Simulation summary

| compound | space group | method | remark | result |
|---|---|---|---|---|
| Ti₃Cu₃S₈ | R3̄m, #166 | HSE06 | - | cell volume per atom 17.8 A^3/atom |
| Mn₆Fe₆Co₂Ni | Cm, #8 | RPA@r²SCAN | doubtful: it includes the strain energy of another functional's geometry | enthalpy of formation 0.17 eV atom⁻¹ |